Computed values

1. tetragonal MnGa5 (I4/mcm), In atom occupying a Ga lattice site (In_Ga) (9-fold site), 1 in 20: LDA (remark: doubtful: it includes the strain energy of another functional's geometry) substitution energy 0.35 eV
2. tetragonal BeAg2SnSe4 (I-42m), Cu atom occupying a Be lattice site (Cu_Be), 1 in 4: PBEsol substitution energy 1.05 eV
3. rhombohedral La3Ir2 (R-3), Y atom occupying a La lattice site (Y_La) (14-fold site), 1 in 18: PET-OMat-S (machine-learned potential) substitution energy -0.25 eV
4. cubic iron monoaluminide (Pm-3m), Ir atom occupying an Al lattice site (Ir_Al), 1 in 16: mBEEF (remark: doubtful: it includes the strain energy of another functional's geometry) substitution energy 0.36 eV
5. fluorite-type AuIn2, Li atom occupying an Au lattice site (Li_Au), 1 in 8: r²SCAN substitution energy 0.68 eV
6. Sc5CCl8 (C2/m), S substituting for Cl (site 2 of 4), 1 in 16: PBEsol substitution energy 0.52 eV
7. trigonal Ba3CaGe2O8 (P-3m1), Cl atom occupying an O lattice site (Cl_O) (2-fold site), 1 in 16: SOGGA11 substitution energy 2.43 eV
8. monoclinic GaAl3As4 (Cm), B atom occupying a Ga lattice site (B_Ga) (site 1 of 2), 1 in 4: r²SCAN substitution energy 1.90 eV
9. monoclinic YCuSe2 (P21/c), Sr atom occupying an Y lattice site (Sr_Y), 1 in 8: PET-MAD-S 1.6 (machine-learned potential) substitution energy 0.75 eV
10. hexagonal Sr5Ga5Bi (P-6m2), Pb atom occupying a Bi lattice site (Pb_Bi), 1 in 4: MACE-MPA-0 (machine-learned potential) substitution energy 0.51 eV
11. Cd4HgSTe4 (R3m), Se substituting for S, 1 in 4: optB88-vdW substitution energy 0.12 eV
12. triclinic HfSSe (P1), As atom occupying a Se lattice site (As_Se) (site 1 of 5), 1 in 10: rVV10 substitution energy 2.01 eV